DFT (PBEsol) gives SrAgSeCl (P4/nmm, tetragonal) an elastic constant C13 of 33.39 GPa, an elastic constant C33 of 59.44 GPa and an elastic constant C44 of 21.32 GPa.
hybrid DFT (HSE06) predicts that Lu₂ZnTiO₆ (R-3, rhombohedral) has an elastic constant C13 of 59.89 GPa, an elastic constant C33 of 180.4 GPa, an elastic constant C44 of 57.37 GPa, a Poisson's ratio (Hill average) of 0.293, a longitudinal speed of sound in a polycrystal of 5.268 km/s and a transverse speed of sound in a polycrystal of 2.850 km/s.